Calculated properties

HgSbTe2 (space group Amm2, #38) by DFT-HSE06 (remark: doubtful: it includes the strain energy of another functional's geometry) => E_form -0.02 eV/atom